DFT results

| Crystal | Space group | System | Theory | Remark | Highest zone-center phonon [cm-1] |
|---|---|---|---|---|---|
| Ba2IrH5 | I4mm, No. 107 | - | DFT (LDA) | without LO-TO splitting | 1939 |
| Sr2CdBi2 | Cmc21, No. 36 | lattice fixed to that of Sr2CdSb2 | DFT-HSE06 | without LO-TO splitting | 151 |
| scandium(III) telluride (Sc2Te3) | P21/m, No. 11 | - | DFT-r2SCAN | without LO-TO splitting | 267 |
| beta-cuprous mercuric iodide | I-42m, No. 121 | +1.5% uniaxial deformation along [001] | GFN1-xTB (tight binding) | without LO-TO splitting | 182 |